DFT results

At the MACE-MPA-0 (machine-learned potential) level, Na2LiO3 [Cm] (remark: doubtful: the cell and its end members may not have kept one structure) shows a LiO–NaO mixing energy (C2/m endmembers as reference) of 12.03 meV per atom.